DFT results

We ran r2SCAN on the (110) facet of MoSi (P4/nmm) (slab: large) and found that its adsorption energy of C by r2SCAN is 1.81 eV, its adsorption energy of O by r2SCAN is -0.89 eV and its adsorption energy of C less that of O by r2SCAN is 2.70 eV. We ran r2SCAN on the (0001) facet of Co$_{18}$Au$_{20}$Ge$_{3}$ (P$\bar{3}$) (slab: large) and found that its adsorption energy of C by r2SCAN is 3.73 eV, its adsorption energy of CH3 by r2SCAN is 0.31 eV and its adsorption energy of C less that of CH3 by r2SCAN is 3.42 eV. We ran r2SCAN on the (311) surface of C15 LaNi2 (Fd-3m) and found that its adsorption energy of C by r2SCAN is 1.30 eV. We ran r2SCAN on the (110) facet of Mo$_{3}$Ga$_{2}$C (P4$_{1}$32) (slab: large) and found that its adsorption energy of C by r2SCAN is 2.06 eV, its adsorption energy of O by r2SCAN is -0.96 eV and its adsorption energy of C less that of O by r2SCAN is 3.02 eV. We ran r2SCAN on the (100) facet of Pd$_{4}$Al$_{3}$Sn (P2$_{1}$) (slab: large) and found that its adsorption energy of C by r2SCAN is 4.16 eV, its adsorption energy of CH3 by r2SCAN is 0.79 eV and its adsorption energy of C less that of CH3 by r2SCAN is 3.37 eV. When the (110) surface of Mg2Pt3B (P4332) (slab: large) is calculated with r2SCAN, the adsorption energy of C by r2SCAN is 2.68 eV. We ran r2SCAN on Cu6Au3BeZn5 (Imm2) (slab: large) (remark: +3.61 eV on another face) and found that its adsorption energy of C by r2SCAN is 2.58 eV. We ran r2SCAN on ordered Ba₀.₅Sr₀.₅Rh₂As₂ (010) (Cmmm) and found that its adsorption energy of C by r2SCAN is 3.38 eV. We ran r2SCAN on the (001) facet of Mg$_{3}$Co$_{4}$ZnSnGe$_{3}$ (P4/nmm) (slab: large) and found that its adsorption energy of C by r2SCAN is 4.22 eV, its adsorption energy of CH3 by r2SCAN is 0.58 eV and its adsorption energy of C less that of CH3 by r2SCAN is 3.64 eV. We ran r2SCAN on the (100) facet of manganese nickel nitride antiperovskite (slab: large) and found that its adsorption energy of C by r2SCAN is 1.28 eV, its adsorption energy of O by r2SCAN is -1.20 eV and its adsorption energy of C less that of O by r2SCAN is 2.48 eV. We ran r2SCAN on the (110) facet of CuAl2-type iron digermanide (slab: large) and found that its adsorption energy of C by r2SCAN is 2.88 eV, its adsorption energy of O by r2SCAN is -0.03 eV and its adsorption energy of C less that of O by r2SCAN is 2.91 eV. When the (0001) facet of Co$_{8}$Ga$_{7}$Ge$_{5}$ (P3m1) is calculated with r2SCAN, the adsorption energy of C by r2SCAN is 3.20 eV, the adsorption energy of CH3 by r2SCAN is 0.50 eV and the adsorption energy of C less that of CH3 by r2SCAN is 2.70 eV. We ran r2SCAN on Co$_{2}$GaGe$_{2}$ (P$\bar{3}$m1) (slab: large) (remark: +2.98 eV on another face) and found that its adsorption energy of C by r2SCAN is 3.25 eV. When the (110) facet of LiMo$_{2}$Ga$_{3}$ (P4$_{1}$32) (slab: large) is calculated with r2SCAN, the adsorption energy of C by r2SCAN is 1.76 eV, the adsorption energy of O by r2SCAN is -1.21 eV and the adsorption energy of C less that of O by r2SCAN is 2.96 eV. When the (110) facet of MnCo$_{2}$ (I4/mmm) (slab: large) is calculated with r2SCAN, the adsorption energy of C by r2SCAN is 1.20 eV, the adsorption energy of O by r2SCAN is -1.28 eV and the adsorption energy of C less that of O by r2SCAN is 2.48 eV. When the (001) facet of Mg$_{2}$Co$_{2}$SnGe (P4/nmm) (slab: large) is calculated with r2SCAN, the adsorption energy of C by r2SCAN is 3.90 eV, the adsorption energy of CH3 by r2SCAN is 0.93 eV and the adsorption energy of C less that of CH3 by r2SCAN is 2.97 eV.